First-principles data

[HSE06+D3] ThTe2 [R-3m]: volume = 37 Å³/atom
[DFT-r2SCAN] BaZn5 [P6/mmm, no. 191]: density = 6.52 g/cm³, energy above competing phases = 80 meV/atom, cohesive energy = 1.74 eV/atom, states at Fermi level = 0.41 per eV per atom
[DFT-r2SCAN] alpha-TiO (remark: the magnetic order is undecided): net moment = 0.0 μB/atom
[DFT-r2SCAN] RbNaMgSb [P4/nmm, no. 129]: width of the clear window above the lowest plasmon = 0.64 eV, width of the hyperbolic range of photon energy = 0.81 eV, chroma C* = 17, lightness L* = 59, redness a* = 16, yellowness b* = 6
[r2SCAN+U] TiVO3 [R3c]: largest atomic moment = 1.96 μB, magnetisation = 0.00 T, lead of parallel spins over the best other order = -58 meV per magnetic atom
[DFT-r2SCAN] KTa2Co2BiSb2 [P3m1, no. 156]: shear modulus = 37 GPa, Young's modulus = 94 GPa
[DFT-r2SCAN] Cs2Al2OSe3 [P-1]: volume = 32 Å³/atom
[DFT-r2SCAN] low-temperature monoclinic BaBiO3 [P21/c, no. 14], (100) facet: surface energy = 0.7 J/m2
[DFT-r2SCAN] HoNiZnSi2 [I-4m2]: resistivity at 300 K of a square wire 8 nm wide in r2SCAN = 36.8 μΩ cm
[r2SCAN+U] BaNi4O8 [R-3m]: net moment = 0.0 μB/atom
[DFT-r2SCAN] MnPtBe [I4mm, no. 107]: volume = 13 Å³/atom
[r2SCAN+rVV10] GaSi2AsTe6 [R3, no. 146]: shear modulus = 17 GPa, Young's modulus = 42 GPa